Formula & Symmetry & Case & Method & Remark & Result \\
\hline
free-standing (011) slab of monoclinic (P21/c) ZrO$_2$ with 8 cation layers & - & 2 H$_2$O adsorbed on each surface per 38 Å² cell & r2SCAN+rVV10 & not checked against measurements & avg. M–OH bond length (surface OH, bound to 3 cations) 2.28 Å; ⟨q$_{Bader}$⟩ of μ_3-OH at the surface -0.70 e \\
InGaZnO$_4$ in a low-density amorphous state at 5.24 g/cm³ & - & In atom (bonded to 6 O; to 5 O without the defect; 2.63 Å from the defect) at interstitial H (charge +1; as a hydroxyl; nearest metals In at 2.6 Å, In at 2.7 Å, Ga at 3.0 Å, Ga at 3.1 Å and Zn at 3.1 Å) & DFT (r2SCAN) & such values missed their lab check, which had only other elements; a learned potential made the glass & ¹¹⁵In C_Q -166 MHz; quadrupolar asymmetry parameter η$_Q$ 0.42 \\
polar orthorhombic (Pca21) ZrO2 with Sc on 6.25% of the cation sites and compensating vacancies on 1.56% of the O sites & - & stress-free, one quasi-random Zr30Sc2O63 cell, uniform polarization reversal through the tetragonal structure & r2SCAN+rVV10 & not checked against measurements & ferroelectric switching energy barrier 29.8 meV per formula unit; energy difference between the reversed and initial states at fixed dopant positions 4.4 meV per formula unit; spontaneous polarization P$_s$ (half the switched charge along c) 49.6 μC/cm² \\
bare Cu(111) & - & surface Cu atom (bonded to H and 9 Cu; level with the adsorbate-free surface's top heavy atom; one of 3 alike) beside reacted HI (split into I (on Cu) and H (on Cu)), coverage 1.14 per nm² & r2SCAN+rVV10 & other products may be lower & bond length d(Cu-H) 1.73 Å; shortest Cu-Cu bond distance 2.49 Å; longest Cu–Cu bond 2.56 Å \\
Mo(CO)6 on clean TiN(100) & - & coverage 0.86 × 10¹⁴ cm⁻², molecular state & rev-vdW-DF2 & - & shortest C-Ti bond length between adsorbate and surface 2.16 Å \\
hexagonal elemental ruthenium & P6$_3$/mmc & Zr solute–vacancy exchange jump into a neighboring Ru site, migration path of 2.7 Å, initial-to-final site vector (1, 1, 0) in crystal coordinates & r2SCAN + a wind-force scattering model & this method missed its lab check; its sign is often wrong in transition metals & electron-wind coefficient K = Z*$_{wind}$ ρ for current along the jump (negative for a push along the electron flow) 57 μΩ·cm \\
methylated amorphous SiO2 (a model of SiOCH), with 2.8 Si-CH3 and 1.4 OH per nm² & - & reaction [CH3O3S]* + Ru(tmm)(CO)3 → [CH3O3S]Ru(tmm)(CO)2* + CO (Ru(tmm)(CO)3 = tricarbonyl(trimethylenemethane)ruthenium) at a full inhibitor layer of methanesulfonic acid (bound by MeSO3H + OH* → CH3SO3* + H2O; 0.7 per nm²), 1.45 nm² cell & HSE06-D3(BJ)//r2SCAN+rVV10 & not checked against measurements; an unconfirmed saddle; one patch of a glass that a learned potential made; the slab may have a lower form & E$_{TS}$ relative to the separated reactants 1.39 eV; activation barrier from the adsorbed state 1.96 eV \\
clean Cu(111) vs. SiOCH modelled as methylated a-SiO$_2$ with 2.8 Si-CH$_3$/nm² and 1.4 OH/nm² & - & initial uptake of HfCl4 after the inhibitor acetylacetone (enol) (100 Pa; a full layer wherever it stays), partial pressure of the precursor: 10 Pa & transition-state theory on optB88-vdW//r2SCAN+rVV10 (no better than guessing on published processes) & r2SCAN+rVV10 missed its lab check on sticking probabilities; first steps on ideal surfaces, not a film's selectivity; one patch of a glass that a learned potential made; the limits are for a further step that takes 1 s or no time; the slab may have a lower form; this approach missed its lab check on selectivity; uptake on Cu(111) may be too high & lower limit of log_10[R$_{uptake}$(Cu(111))/R$_{uptake}$(SiOCH)] at 150 °C -8.0; lower limit of log_10[R$_{uptake}$(Cu(111))/R$_{uptake}$(SiOCH)] at 250 °C -9.0; lower limit of log_10[R$_{uptake}$(Cu(111))/R$_{uptake}$(SiOCH)] at 350 °C -9.5; upper limit of the log10 uptake-rate ratio Cu(111)/SiOCH at 150 °C 0.1; upper limit of the log10 uptake-rate ratio Cu(111)/SiOCH at 250 °C 0.5; upper limit of the log10 uptake-rate ratio Cu(111)/SiOCH at 350 °C 1.0 \\
a-InGaZnO (In:Ga:Zn = 2:2:1) & - & O atom (bonded to 2 Ga and 1 Zn at 1.83 to 1.90 Å), quenched structure 5, no defects & r2SCAN with semicore states & such values missed their lab check; a learned potential made the glass & NQCC C_Q for ¹⁷O 5.83 MHz \\
tetragonal hafnium(IV) silicate & I4$_1$/amd & interstitial H (H$_\text{i}$), charge 0, spin 1/2, about C2 symmetry, nucleus: O with 1 Si at 1.64 Å and 2 Hf at 2.12 to 2.29 Å, 1.92 Å from the atom with the most spin, mean of 2 alike & hybrid DFT (HSE06) & this charge is never the stable one & N$_p$↑ − N$_p$↓ in the atom's PAW sphere 0.094 electrons \\
amorphous gallium zinc oxide with an atomic Ga:Zn ratio of 1:1 & - & O atom (bonded to 1 Ga and 3 Zn; 3.01 Å from the defect) at interstitial H (charge +1; as a hydroxyl; nearest metals Ga at 2.2 Å, Zn at 2.4 Å, Zn at 2.5 Å, Zn at 2.6 Å and Ga at 2.7 Å) & LAK on r2SCAN geometries & such values missed their lab check; a learned potential made the glass & NQCC C_Q for ¹⁷O 2.37 MHz \\
O_i in a-In-Ga-O (In:Ga = 1:5) & - & at a site where it rests at charge 0 as a peroxide ion, with O bonded to Ga at 1.94 Å, Ga at 1.95 Å, and O bonded to Ga at 1.94 Å, Fermi level at the conduction band minimum, against ½O2 & hybrid DFT (HSE06) & a learned potential made the glass; not checked against measurements, and a related check on crystals missed; a single hole may be bound too weakly; one site in one model & defect formation energy, q = -1 0.41 eV \\
unsupported 6-cation-layer (001) slab cleaved from ferroelectric o-HfO$_2$ (Pca21) & - & polar axis c, each 1 by 2 cell of 52 Å² takes up 2 OH⁻ on the positive face and as many H⁺ on the negative, and has 1 O vacancy plus mid-film doping with 2 Dy for Hf & r2SCAN on r2SCAN+rVV10 geometries & not checked against measurements; the doped film is only metastable & solution energy (taking up bixbyite Dy2O3 and giving off monoclinic HfO2) -0.143 eV per Dy \\
elemental silicon & - & divacancy (V2) (Va$_\text{Si}$–Va$_\text{Si}$), charge +1, spin 1/2, about C2h symmetry, nucleus: Si with 4 Si at 2.34 to 2.38 Å, 3.86 Å from the atom with the most spin, mean of 4 alike & hybrid DFT (HSE06) & the ground state is unsure; not the lowest state that a search found & spin density integrated over the atom's Voronoi cell 0.014 electrons; s-orbital spin population in the atom's PAW sphere 0.002 electrons; N$_p$↑ − N$_p$↓ in the atom's PAW sphere 0.005 electrons \\
in-plane Se divacancy in free-standing puckered monolayer SnSe & - & - & hybrid DFT (HSE06) & an unsure charge correction; such values missed their lab check & transition level (0/-2) above E$_v$ 1.16 eV; transition level (0/-2) below E$_c$ 0.44 eV; vacuum-aligned ε(0/-2) -3.61 eV \\
MoO$_2$F$_2$* → MoO$_2$F* + F* on Mo(111) & - & - & harmonic transition-state theory on r2SCAN+rVV10//rev-vdW-DF2 & the same calculation in rev-vdW-DF2 missed its lab check on barriers; no saddle, as the path falls straight to the products & log₁₀ of the forward rate constant k$_f$ (s⁻¹) at 200 °C 10.2; log₁₀ of the forward rate constant k$_f$ (s⁻¹) at 300 °C 10.7; log₁₀ of the forward rate constant k$_f$ (s⁻¹) at 400 °C 11.0; log10 of the reverse rate coefficient in s⁻¹ per surface site at 300 °C, for unit coverages of the reacting species 7.3; log₁₀ of the surface reaction probability per collision from the gas phase at 300 °C 0.0 \\
metal-ferroelectric-metal stack of (001)-oriented P4mm BaTiO$_3$ and Pt(001) electrodes at zero bias & - & 17 cation planes thick, ending in BaO, at -2% biaxial strain, fcc Pt strained to fit the film, abrupt single-domain model, planes counted from the interface that the polarization points away from & r2SCAN+rVV10 & not checked against measurements & out-of-plane component of the cation–anion relative polar displacement for cation layer 1 0.46 Å; out-of-plane component of the cation–anion relative polar displacement for cation layer 2 0.21 Å; out-of-plane component of the cation–anion relative polar displacement for cation layer 3 0.21 Å; out-of-plane component of the cation–anion relative polar displacement for cation layer 4 0.21 Å; out-of-plane component of the cation–anion relative polar displacement for cation layer 5 0.21 Å; out-of-plane component of the cation–anion relative polar displacement for cation layer 6 0.21 Å \\
second intermediate in the aqueous cleavage of the Si-N bond of Si(NH2)3-NHSiH3 (a cluster model of silicon nitride) by water (helped by F⁻) & - & 3 further explicit waters, etchant at 1 mol/L, associative path; at this point: adduct & B3LYP-D4/C-PCM & - & Si(central)–N(leaving) bond length 1.974 Å; length of the new Si-O bond 1.670 Å; angle subtended at the central atom by the added group and the leaving group 92 deg \\
first transition state in the aqueous cleavage of the Ta-N bond of TaO(OH)2-NHTaO(OH)2 (a cluster model of the oxidised surface of a nitride of Ta) by HF & - & 3 further explicit waters, etchant at 1 mol/L, a path on which the metal first binds the new group; at this point: Ta-F forms and H transfer & B3LYP-D4/C-PCM & - & Ta(central)–N(leaving) bond length 2.026 Å; magnitude of the imaginary frequency ν‡ 141 1/cm; r(Ta–F, forming) 2.762 Å; bond angle between the attacking and departing groups 77 deg \\
gas-phase ion-pair formation e⁻ + Si(OMe)3(OCH2CF3) → Si(OMe)3⁺ + OCH2CF3⁻ + e⁻ & - & - & ωB97M-V//ωB97X-D3(BJ) & not checked against measurements & 0 K thermochemical limit for the reaction 8.97 eV \\
orthorhombic Ga$_2$NiLa & Cmmm & r2SCAN-relaxed structure, a < c < b & r2SCAN with spin–orbit coupling + Boltzmann transport with a constant mean free path & the same calculation in r2SCAN missed its lab check; so anisotropic that a polycrystal's value can lie far from the mean & apparent charge-carrier density from the modulus of the mean Hall constant at 295 K 7.13 ×10²² cm⁻³; Hall mobility per nanometre of carrier mean free path (T = 295 K) 0.615 cm²/(V s) \\
tetragonal dizirconium silicide & I4/mcm & vacant Zr site (Va$_\text{Zr}$) & RPBE & the same calculation in r2SCAN missed its lab check on diffusion in compounds & effective energy of formation of the defect at 300 °C, stoichiometric crystal 3.53 eV \\
ZrSi & Cmcm & interstitial Zr & r2SCAN + transition-state theory with r2SCAN vibrations & this method missed its lab check on diffusion in compounds; its lowest form is Zr on Si's site plus Si interstitial; a lower path may exist & log10 of the defect diffusion coefficient along the c axis in cm²/s at 300 °C -12.7 \\
Pca2₁ HfO$_2$ & - & in-plane lattice fixed to the polar phase's (001) plane at -3% biaxial strain, most stable orientation of this phase & DFT (r2SCAN) & not checked against measurements & total energy relative to the ferroelectric orthorhombic (Pca2_1) film -65.5 meV per formula unit \\
gas-phase dissociative electron attachment e⁻ + SiH3(OEt) → SiH2(OEt)⁻ + H & - & - & B2GP-PLYP-D3(BJ)//ωB97X-D3(BJ) & not checked against measurements & 0 K thermochemical limit for the reaction 2.66 eV \\
Si0.5Ge0.5(100)-(2×1), with one H on each dimer atom & - & etch step (*Ge)Si(OH)3 + H2O(g) → *GeH + Si(OH)4(g) (H2O breaking the last Si-Ge back bond; once the site has reacted with 2 H2O), at the Si that starts bonded to O at 1.63, O at 1.64, O at 1.64 and Ge at 2.39 Å, whose 2.39 Å bond breaks, 1.22 nm² cell & r2SCAN+rVV10 & one random arrangement of the alloy & Δμ$_⊥$ per cell (initial surface → TS, outward positive) 0.22 e Å; charge q on the reacting Ge at the TS geometry by Hirshfeld partitioning -0.04 e; charge q on the reacting Si at the TS geometry by Hirshfeld partitioning 0.48 e; charge q on the reacting O at the TS geometry by Hirshfeld partitioning -0.13 e; charge q on the reacting H at the TS geometry by Hirshfeld partitioning 0.13 e \\
wurtzite Al$_{0.83}$Sc$_{0.17}$N doped with 16.7% In on the cation sites & - & zero stress, one Al$_{32}$Sc$_8$In$_8$N$_{48}$ special quasirandom structure (SQS) & DFT-PBEsol & not checked against measurements & a-axis lattice parameter 3.248 Å; lattice constant c 5.147 Å \\
Si(OH)$_3$-SiH$_3$ + HF$_2$⁻ + NH$_4$⁺ (aqueous Si–Si cleavage, Si cluster model) & - & explicit solvation by 3 extra waters, 1 molar etchant in preassociated form, associative channel, distinct from the lowest channel identified & ωB97M-V/SMD//B3LYP-D4 & this method missed its lab check & activation free energy at 25 °C (largest rise from the reactants or any earlier minimum) 93.3 kJ mol⁻¹ \\
splitting of AlH$_2$(CH$_2$CHCH$_2$)* into AlH$_2$* + CH$_2$CHCH$_2$* on the mixed aluminum/iridium-terminated IrAl(110) surface & - & - & rev-vdW-DF2 & the barrier may be far too high, as the path may not begin at the reactant's lowest pose; an earlier saddle may be higher & aluminum-carbon distance in the activated complex (bond being broken) 3.52 Å; magnitude of the imaginary frequency at the transition state in the rigid-slab approximation 106 1/cm; Bader charge on the adsorbate in the transition state (net) -0.07 e; zero-point energy contribution to the forward activation barrier -0.02 eV \\
one Co atom on free-standing monolayer h-BN with a 21.8° tilt boundary of pentagons and heptagons, with N-N bonds & - & - & HSE06+rVV10 on r2SCAN+rVV10 geometries & the same calculation in r2SCAN+rVV10 missed its lab check & E$_b$ at the lowest-energy site, relative to the free atom (positive = bound) 0.84 eV; lowest-energy-site energy with respect to an adatom on the pristine monolayer -0.58 eV \\
non-crystalline SiCN hydrogenated to 39 at.% H (cell formula Si$_{36}$N$_{22}$C$_{28}$H$_{54}$) & - & one Kr atom, lowest-energy site in one cell, centered 2.17 Å from the nearest atom of the pristine glass, shortest contact Kr–H 2.80 Å & r2SCAN on r2SCAN+rVV10 geometries & not checked against measurements; the glass is a bond-switching model & solution energy E$_{sol}$ (gas-phase reference, negative = bound) 0.12 eV \\
bare platinum(111) & - & HfCl4 adsorbed on a full inhibitor layer of acetic acid (bound by AcOH → C2H3O2* + ½ H2; 7.2 per nm²), less one molecule per cell,, in-plane cell area 1.67 nm², pressure of the gas 10 Pa & transition-state theory on r2SCAN+rVV10 & not checked against measurements; with estimated vibrations & log10 θ$_{eq}$ of the intact molecule at 250 °C, neglecting reactions -2.1 \\